When Al₂CuTi in P3m1 is calculated with PBEsol, the density of states within about 0.2 eV of the Fermi level is 0.736 states/eV per atom, the Drude plasma energy (mean over directions) is 3.831 eV, the Drude plasma energy (in the basal plane) is 4.149 eV, the Drude plasma energy (along c) is 3.099 eV, the resistivity times mean free path, ρλ (mean over directions) is 12.15 10⁻¹⁶ Ω m² and the resistivity times mean free path, ρλ (in the basal plane) is 10.61 10⁻¹⁶ Ω m².
We ran PBEsol on AlAg in P3̄m1 (remark: doubtful) and found that its density of states within about 0.2 eV of the Fermi level is 0.253 states/eV per atom.